Calculated properties

r2SCAN on HSE06 geometries gives a defect pair of a copper interstitial defect and substitutional germanium in Si (charge state 0, total spin 1/2, approximate point group C2v) (remark: probably depends on the cell's size) a net unpaired spin on all copper atoms combined of 0.10 electrons, a net unpaired spin on all germanium atoms combined of 0.01 electrons and a net unpaired spin on all silicon atoms combined of 0.89 electrons.